Computed values

Task: estimate the LDA result for lithium niobate-type ZnGeO3 (-2% uniaxial strain along [11-20]).
Answer: strain energy 3.861 meV per atom and uniaxial normal stress (compression negative) -6.644 GPa

Q: What does PBEsol give for Zn2CaO3 (Immm) (remark: without LO-TO splitting)?
A: The highest phonon wavenumber at q = 0 (without LO–TO splitting) is 631 cm^-1.

Q: What does HSE06 give for PbLi2 (Cmcm) (remark: without LO-TO splitting)?
A: The highest phonon wavenumber at q = 0 (without LO–TO splitting) is 358 cm^-1.

In experiments on CeO2 (Fm-3m), the band gap is 3.2 eV (approximate value).
Q: What does DD-r²SCANH give for ceria (CeO2) (Fm-3m)?
A: The calculated electronic band gap is 3.28 eV.

Q: What does EAM (force field) give for Ta2CoAl3 (R-3m) (remark: doubtful: it relaxed to a cell whose proportions differ from the given one's by over 8%)?
A: The second-order elastic constant C44 is 34.59 GPa, the Poisson's ratio (Hill) is 0.368, the longitudinal sound speed in the polycrystalline material is 4.489 km s⁻¹, the transverse elastic wave velocity in the polycrystal is 2.050 km s⁻¹ and the Debye temperature from elastic wave velocities is 273.1 K.

Q: What does HSE06 give for V7Ge (Pm-3)?
A: The DOS near E_F (about ±0.2 eV) is 0.573 states/eV per atom.

Q: What does r²SCAN give for Zn2Cd2BeTe5 (Imm2)?
A: The hole effective mass (harmonic mean over directions) is 0.251 m0.

Task: estimate the r²SCAN+D3(BJ) result for NbTa (Cmmm).
Answer: atomic volume 17.8 Å3/atom

Task: estimate the r²SCAN result for Ti2GeSi (Pmma).
Answer: calculated density 4.662 g/cc, average nearest-neighbor distance 2.600 Å, cell length a 6.378 Å, b 3.565 Å, unit cell dimension c 6.155 Å and mean bond length between the Ti site and its 10 nearest neighbours 2.910 Å

Task: estimate the HSE06 result for Pd7Fe (Fm-3m).
Answer: atomic volume 14.7 Å3/atom

Task: estimate the PBEsol result for LuInO3 (Imma).
Answer: formation energy per atom -2.50 eV atom⁻¹

Q: What does r²SCAN0 give for Mg2STe (I-42d) (at 1 GPa)?
A: The calculated minimum direct band gap is 4.499 eV.